MgTiPt14 in P4/mmm was studied in r²SCAN, where its formation energy equals -0.4 eV per atom.
Dy2ZnS4 in Pnma was studied in r²SCAN, where its formation energy equals -2.0 eV per atom.
Tl2SbCl5 in C2 was studied in r2SCAN+rVV10, where its formation energy equals -1.1 eV per atom.
Within r2SCAN+rVV10, BaIn4Se7 in Pmn21 is found to have a formation energy of -1.0 eV per atom.
ZrTi2Te in Cmcm was studied in r²SCAN, where its formation energy equals -0.5 eV per atom.
Within r2SCAN+rVV10, K2LiCdCl5 in Cmc21 is found to have a formation energy of -2.0 eV per atom.
K2Ca2OsO6 in C2/m was studied in r²SCAN, where its formation energy equals -2.1 eV per atom.
Within r²SCAN, YAu9Zn3 in C2/m is found to have a formation energy of -0.3 eV per atom.